According to TASK, rutile tantalum dioxide has a density of states N(E) averaged over approximately EF ± 0.2 eV of 0.334 states/eV per atom.
According to DFT (PBEsol), ZrNi2P2 in I4/mmm, no. 139 ((100) plane strained biaxially by +1%, remaining dimensions unchanged) has a density of states N(E) averaged over approximately EF ± 0.2 eV of 0.412 states/eV per atom, a strain energy Es of 3.568 meV atom⁻¹ and an average in-plane stress (σxx + σyy)/2 (tensile > 0) of 4.208 GPa.
At the TASK level, Tl4SbBi3 in P-43m, no. 215 (at the lattice parameters of In4SbBi3) shows a density of states N(E) averaged over approximately EF ± 0.2 eV of 0.113 states/eV per atom.
At the AM05 level, CoPdAu2In in P3m1, no. 156 (remark: not the ground state) shows a density of states N(E) averaged over approximately EF ± 0.2 eV of 1.314 states/eV per atom, a degree of spin polarisation around EF of -72.73 % and a largest on-site spin moment of 1.855 μB.
At the r2SCAN meta-GGA level, Pt3Cu2Ge in Cmmm, no. 65 shows a density of states N(E) averaged over approximately EF ± 0.2 eV of 0.295 states/eV per atom, a Hill-averaged shear modulus GH of 61.68 GPa, a VRH Young's modulus of 168.5 GPa, a Poisson's ratio from the Hill-averaged bulk and shear moduli of 0.366, a polycrystalline longitudinal sound velocity of 4.319 km s⁻¹ and a polycrystalline transverse sound velocity of 1.987 km s⁻¹.
According to r2SCAN meta-GGA, HfCu3S4 in P-43m has a density of states N(E) averaged over approximately EF ± 0.2 eV of 1.026 states/eV per atom.
According to DFT (PBEsol), In5PAs2Sb2 in C2/m, no. 12 has a density of states N(E) averaged over approximately EF ± 0.2 eV of 0.495 states/eV per atom.
At the HISS+SOC level, Y2Fe4Si3Ge in Amm2, no. 38 ((001) in-plane biaxial strain of -2.4%) (remark: doubtful: the cells may be in different spin or electronic states, so their differences needn't come from the stated change) shows a density of states N(E) averaged over approximately EF ± 0.2 eV of 0.299 states/eV per atom.
According to DFT-LDA, dinickel silicide in Fm-3m, no. 225 (at the lattice parameters of Ir2Si) has a density of states N(E) averaged over approximately EF ± 0.2 eV of 0.799 states/eV per atom, a mean magnitude of the group velocity on the Fermi surface of 4.069 10⁵ m/s and a largest on-site spin moment of 0.000 μB.
At the HSE06 hybrid DFT level, RuCuAl2 in Fm-3m, no. 225 shows a density of states N(E) averaged over approximately EF ± 0.2 eV of 0.326 states/eV per atom, a mean magnitude of the group velocity on the Fermi surface of 8.512 10⁵ m/s, a Hill-averaged shear modulus GH of 56.28 GPa, a VRH Young's modulus of 152.3 GPa, an elastic stiffness c11 of 197.9 GPa and an elastic stiffness c12 of 160.2 GPa.
At the DFT-LDA level, Pt3TeS3Se2 in Cm shows a density of states N(E) averaged over approximately EF ± 0.2 eV of 0.202 states/eV per atom.
At the r2SCAN+SOC level, Pt2Cu2AsPS4 in Cm (at 4 GPa) shows a density of states N(E) averaged over approximately EF ± 0.2 eV of 0.036 states/eV per atom.
According to MS-B86bl, YScGe2 in Amm2, no. 38 has a density of states N(E) averaged over approximately EF ± 0.2 eV of 0.489 states/eV per atom and a mean magnitude of the group velocity on the Fermi surface of 4.704 10⁵ m/s.
According to r2SCAN meta-GGA, TiTaWAl in P4mm has a density of states N(E) averaged over approximately EF ± 0.2 eV of 0.536 states/eV per atom, a mean magnitude of the group velocity on the Fermi surface of 2.994 10⁵ m/s, an unscreened plasma energy averaged over polarisation directions of 3.034 eV, an intraband plasma energy for polarisation parallel to the basal plane of 3.141 eV, a Drude plasma frequency for light polarized along c of 2.808 eV and a product of resistivity and electron mean free path, averaged over directions of 18.51 10⁻¹⁶ Ω m².
According to SCAN+rVV10, Hf3TaBi2P2 in P3m1, no. 156 has a density of states N(E) averaged over approximately EF ± 0.2 eV of 0.301 states/eV per atom.
According to MS1, PdNiSb in F-43m has a density of states N(E) averaged over approximately EF ± 0.2 eV of 0.618 states/eV per atom and a mean magnitude of the group velocity on the Fermi surface of 7.012 10⁵ m/s.
At the DFT-LDA level, MgHf2C in P6_3/mmc, no. 194 (at the lattice parameters of MgTi2C) shows a density of states N(E) averaged over approximately EF ± 0.2 eV of 0.754 states/eV per atom.
At the DFT (PBEsol) level, WCoP in P-62m, no. 189 shows a density of states N(E) averaged over approximately EF ± 0.2 eV of 0.653 states/eV per atom.
According to WC, HfTiNbGe in P4mm, no. 99 (at the lattice parameters of HfTiNbSn) has a density of states N(E) averaged over approximately EF ± 0.2 eV of 0.840 states/eV per atom and a mean magnitude of the group velocity on the Fermi surface of 3.049 10⁵ m/s.
At the HSEsol level, CaPdAu6 in I4/mmm, no. 139 shows a density of states N(E) averaged over approximately EF ± 0.2 eV of 0.244 states/eV per atom.
According to r2SCAN meta-GGA, FeNi2ZnN in P4/mmm, no. 123 (remark: doubtful: two programs disagree under PBEsol) has a density of states N(E) averaged over approximately EF ± 0.2 eV of 0.460 states/eV per atom and a degree of spin polarisation around EF of -24.11 %.
At the r2SCAN+rVV10+SOC level, Sr2PtZn in R3m shows a density of states N(E) averaged over approximately EF ± 0.2 eV of 0.552 states/eV per atom and a mean magnitude of the group velocity on the Fermi surface of 4.961 10⁵ m/s.
At the HISS+SOC level, Hf4Al2CB in P-3m1 shows a density of states N(E) averaged over approximately EF ± 0.2 eV of 0.309 states/eV per atom.
At the r2SCAN meta-GGA level, Sr2PtPd3 in R-3m, no. 166 shows a density of states N(E) averaged over approximately EF ± 0.2 eV of 0.451 states/eV per atom.